First-principles data

Q: What does RPBE-D3//r²SCAN+rVV10 give for Br adsorption on bare α-Al2O3(0001) (coverage 0.73 per nm²) (remark: not checked against measurements)?
A: The ΔE_ads (negative means binding) is -1.44 eV and the Ead referenced to 0.5 Br2 is -0.32 eV.

Task: estimate the RPBE-D3//r²SCAN+rVV10 result for CO on dehydrated amorphous SiO2 with strained, exposed Si and 1.4 free OH/nm² (coverage 0.69 per nm², intact) (remark: the same calculation in r2SCAN+rVV10 missed its lab check; one small patch, and a learned potential made the glass; the surface is metastable, as it has a lower form; at best metastable, as a reacted form is lower in r2SCAN+rVV10).
Answer: ΔE_ads (negative means binding) -0.24 eV

Q: What does r²SCAN+rVV10 give for HCl on aminated m-HfO2(001) (3.8 bridging NH2 and 3.8 bridging OH per nm²) (coverage 0.95 per nm², intact) (remark: not checked against measurements; the surface is metastable, as it has a lower form; at best metastable, as a reacted form is lower in r2SCAN+rVV10)?
A: The ΔE_ads (negative means binding) is -0.34 eV.

Task: estimate the HSE06-D3//r²SCAN+rVV10 result for AlMeCl2 adsorbed on Si(100)-(2×1), with one Cl on each dimer atom (coverage 0.85 per nm², intact) (remark: not checked against measurements; counts from the monomer, though the vapour can be largely dimers; at best metastable, as a reacted form is lower in r2SCAN+rVV10).
Answer: ΔE_ads (negative means binding) -0.51 eV